{"compound": "hydroxylated monoclinic HfO2(-111) with 2.3 terminal OH, 2.3 bridging OH and 2.3 H2O per nm²", "system": "etch step *Hf + *OH + HF(g) + HF(g) → *Hf-F + HF(g) + H2O(g) (HF turning OH into H2O, with a second HF as the proton's relay), surface unit cell of 1.31 nm²", "method": "ωB97M-V//r2SCAN+rVV10", "remark": "not checked against measurements; a barrierless path may exist; a higher saddle may lie on the way; a lower path may exist; the product is barely a minimum; the saddle covers only a later part of the step; the saddle covers only part of the step", "reverse barrier from the adsorbed products [eV]": 0.02}
{"compound": "gaseous NiCp2", "system": "name: bis(cyclopentadienyl)nickel", "method": "ωB97M-V without VV10//ωB97X-D3(BJ)", "remark": "not checked against measurements", "mean static electronic polarisability [Å³]": 19.1}
{"compound": "the gas-phase dissociation SiHClI2 → SiHClI + I", "method": "r2SCAN-D4//ωB97X-D3(BJ)", "remark": "not checked against measurements", "bond dissociation energy at 0 K [eV]": 2.93}
{"compound": "fluorosilicate glass (SiOF) with 7 atomic percent fluorine (model composition Si36F8O68)", "system": "one H2O molecule, single-cell bottleneck in a ring containing 8 silicon and 8 oxygen atoms, center-to-nearest-atom distance 2.32 Å in the pristine glass, closest approach 1.85 Å between H and O", "method": "r2SCAN+rVV10", "remark": "not checked against measurements; the glass is a bond-switching model", "percolation barrier for permeation through the glass, measured from the free gas [eV]": -0.15, "diffusion barrier (highest point on the lowest-barrier path through the glass, relative to the lowest-energy site) [eV]": 0.39, "zero-point energy correction to the permeation barrier [eV]": 0.09}
{"compound": "Si-terminated PtSi(011) slab (axes b < a < c) carrying adsorbed CH3C(O)CHCCH2", "method": "rev-vdW-DF2", "nearest-neighbour C_ads–Si_surf distance [Å]": 1.89, "nearest-neighbour O_ads–Si_surf distance [Å]": 1.78, "longest C–C bond in the adsorbed species [Å]": 1.48, "C–O bond distance in the adsorbate [Å]": 1.32}
{"compound": "amorphous indium-zinc oxide (1:1 In:Zn)", "system": "O atom (bonded to 3 In and 1 Zn; 3.40 Å from the defect) at an O vacancy (charge 0; the missing O was bonded to 2 In and 1 Zn; nearest metals Zn at 1.7 Å, In at 1.7 Å, In at 2.1 Å, In at 3.2 Å and In at 3.4 Å)", "method": "r2SCAN", "remark": "such values missed their lab check; a learned potential made the glass", "¹⁷O QCC (C_Q) [MHz]": -1.31, "electric field gradient asymmetry parameter": 0.40}
{"compound": "nitrogen incorporated in place of oxygen in an amorphous oxide of In, Ga and Zn in the atomic ratio 2:1:1", "system": "O site, originally CN = 3 with r(O–Ga) = 1.86, 1.90 Å and r(O–In) = 2.05 Å, EC − EF = 0, w.r.t. ½N2 and ½O2", "method": "DD-PBE0", "remark": "a learned potential made the glass; not checked against measurements, and a related check on crystals missed; one site in one model", "formation energy in charge state +1 [eV]": 5.91, "formation energy in charge state -1 [eV]": 3.78}
{"compound": "amorphous SiBCN with 8% H (modelled as Si28B24N54C8H10)", "system": "one NH3 molecule", "method": "transition-state theory on r2SCAN+rVV10", "remark": "not checked against measurements; the glass is a bond-switching model; may hold only below about 10^-8 Pa; for the intact gas, which may also react with the glass; uncertain by an order of magnitude or more; a real film may be far more permeable; in some cells the gas only turns or shifts at the saddle, or the barrier is only a lower bound for its path, or a lower path may be missing, or counted from a lower form of the glass", "log10 permeability in mol/(m s Pa) at 25 °C (dilute-gas limit, median of 5 cells)": -27.3}
{"compound": "gas-phase electron-impact dissociative ionization RuOI2 + e⁻ → O⁺ + RuI2 + 2e⁻", "method": "CCSD(T)//ωB97X-D3(BJ)", "remark": "not checked against measurements; a large triples correction; a ground state's spin is unsure", "0 K thermochemical threshold energy [eV]": 18.15}
{"compound": "gaseous InMe2(GeH3)", "system": "name: (germyl)dimethylindium", "method": "ωB97X-D3(BJ)", "distance between the central In atom and a coordinating C atom [Å]": 2.150, "d(In–Ge) [Å]": 2.576, "θ_C-In-C [deg]": 121, "smallest angle between In–C and In–Ge bonds at the same In atom [deg]": 119, "widest C–In–Ge angle [deg]": 120}
{"compound": "gas-phase protolysis Ru(EtCp)(dmpd) + HI → Ru(EtCp)I + Hdmpd", "system": "Hdmpd: 2,4-dimethyl-1,3-pentadiene, dmpd: 2,4-dimethylpentadienyl", "method": "ωB97M-V//ωB97X-D3(BJ)", "Eckart transmission coefficient for the highest-energy transition state at 100 °C": 1, "Eckart transmission coefficient for the highest-energy transition state at 200 °C": 1, "Eckart transmission coefficient for the highest-energy transition state at 300 °C": 1, "Eckart transmission coefficient for the highest-energy transition state at 400 °C": 1}
{"compound": "SiGe oxide etching by acid hydrolysis with H3O⁺(aq) (cluster SiF3-OGe(OH)3, Si-O bond broken)", "system": "associative pathway, 3 additional explicit waters, etchant concentration 1 mol/L", "method": "ωB97M-V/SMD//B3LYP-D4", "remark": "this method missed its lab check; the change with temperature is unreliable; probably too high, as the hydronium must stay beside the bond", "overall free-energy barrier ΔG‡ (80 °C, largest climb from the reactants or any earlier minimum) [kJ mol⁻¹]": 70.7, "common logarithm of the transition-state theory (TST) rate per bond per second in 1 molar etchant at 80 °C": 2.4, "overall free-energy barrier ΔG‡ (160 °C, largest climb from the reactants or any earlier minimum) [kJ mol⁻¹]": 89.2, "common logarithm of the transition-state theory (TST) rate per bond per second in 1 molar etchant at 160 °C": 2.2}
{"compound": "acid dissociation equilibrium [In(H2O)6]³⁺ ⇌ [In(OH)(H2O)5]²⁺ + H⁺ in water", "method": "ωB97M-V/SMD//B3LYP-D4 with 12 explicit outer waters", "remark": "this method missed its lab check; the method's mean absolute error on like measurements is 1.6 log units", "dissociation constant (pKa, 25 °C)": 3.0, "standard Gibbs free energy change for the reaction at 25 °C [kJ mol⁻¹]": 17.2}
{"compound": "silver cluster (n = 3) on a bare MgO(100) substrate", "system": "most stable horizontal arrangement", "method": "r2SCAN+rVV10", "remark": "the flat form isn't level", "shortest Ag-Ag distance in the cluster [Å]": 2.61, "d_min to surface O [Å]": 2.36, "overall charge state of the cluster from Bader charge analysis [e]": -0.25, "cluster net spin magnetic moment from Hirshfeld analysis [Bohr magnetons]": 0.7, "cluster/support interaction energy with the isolated cluster kept at its adsorbed geometry (positive for attraction) [eV]": 1.64}
{"compound": "neutral Hf atom interacting with a neutral Ta atom in vacuum", "system": "lowest-lying state found, unrestricted orbitals", "method": "scalar-relativistic r2SCAN", "remark": "spin-contaminated, so the true ground state's may differ", "N↑ − N↓ at 1.8 Å separation": 1}
{"compound": "bare Mo(110)", "system": "surface Mo atom (bonded to 10 Mo, and to Se of the adsorbate; level with the adsorbate-free surface's top heavy atom; one of 3 alike) beside reacted H2Se (split into Se (on Mo) and 2 × H (on Mo)), coverage 0.89 per nm²", "method": "r2SCAN+rVV10", "remark": "other products may be lower", "d_min(Mo–Mo) [Å]": 2.66, "upper end of the Mo–Mo bond-length range [Å]": 3.29, "interatomic distance of the Mo-Se bond (substrate to adsorbate) [Å]": 2.53}
{"compound": "monoclinic zirconium oxide", "system": "point defect V_O, charge +2, on the O site with 3 Zr at 2.05 to 2.16 Å, atom: Zr with 6 O at 2.04 to 2.22 Å, 2.3 Å from the defect", "method": "r2SCAN ΔSCF", "remark": "such values missed their lab check, which had only other elements", "EB(Zr 3d) − EB(Zr 3d, perfect crystal) [eV]": 0.48, "initial-state contribution to the Zr 3d core-level shift relative to the perfect crystal [eV]": 0.49, "final-state contribution to the Zr 3d core-level shift relative to the perfect crystal [eV]": -0.01}
{"compound": "the reaction RuCl2(CO)2* → RuCl2(CO)* + CO* on Ru(0001) precovered with 5.9 N per nm²", "system": "1.02 nm² cell", "method": "rev-vdW-DF2", "remark": "this method missed its lab check on clean surfaces' barriers; the barrier may be too high, as the path starts above the reactants' lowest state; the saddle has no imaginary mode on a rigid slab", "activation energy from the adsorbed reactant [eV]": 1.09, "transition-state energy relative to that on the clean surface, both referenced to the gas phase [eV]": 2.24}
{"compound": "one fluorine atom introduced into the amorphous Ti42Si8N50 structure", "system": "mean across supercells", "method": "r2SCAN", "remark": "not checked against measurements; a most stable site has a host atom moved to another place, and a lower one may have been missed; a learned potential made the glass", "zero-point correction to the solution energy at the most stable site (from F2 gas) [eV]": 0.02, "zero-point correction to the activation energy of diffusion [eV]": 0.00}
{"compound": "diamond cubic elemental silicon", "space_group": "Fd-3m", "system": "point defect Be_Si, charge-state-specific ground-state geometry", "method": "HSE06", "remark": "the spin is unsure", "relaxation volume in charge state 0 [Å³]": -5.9, "biaxial strain coefficient of the formation energy, (001) plane, tensile strain positive, charge state q = 0 [meV/%]": 45, "strain derivative of the defect formation energy for uniaxial stress along [110] (tensile strain positive), charge state 0, minimum over defect orientations [meV/%]": -6, "dE_f/dε for uniaxial stress ∥ [110] (ε > 0 in tension, q = 0, max. over orientations) [meV/%]": 48}
{"compound": "IrAl(110) slab with Al/Ir termination and a CH3C adsorbate layer", "system": "1.02 nm² surface supercell", "method": "optB88-vdW//rev-vdW-DF2", "remark": "not checked against measurements; lies above a mixture of thinner and denser layers in rev-vdW-DF2", "average formation energy per adsorbate with respect to CH4 and H2 gases, 8.8 adsorbates/nm² [eV]": 2.46}
{"compound": "otherwise Cl-terminated Si(001)-(2×1)", "system": "reaction H* + H* → H2(g) (recombinative desorption) at the two atoms of one dimer (Ge-H and Ge-H), surface cell area 2.36 nm²", "method": "ωB97M-V//r2SCAN+rVV10", "remark": "r2SCAN+rVV10 missed its lab check on barriers", "barrier height [eV]": 2.59, "reverse barrier from the adsorbed products [eV]": 1.06}
{"compound": "reaction TiFCl2(g) + e⁻ → TiCl2(g) + F⁻(g)", "method": "B2GP-PLYP-D3(BJ)//ωB97X-D3(BJ)", "remark": "not checked against measurements", "0 K thermochemical threshold energy [eV]": 2.67}
{"compound": "*CH3N(CH2)CH3 + *O → *CH3N(CH)CH3 + *OH on W(110)", "method": "optB88-vdW//rev-vdW-DF2", "remark": "not checked against measurements", "ΔEr (each adsorbed species calculated separately) [eV]": 0.84}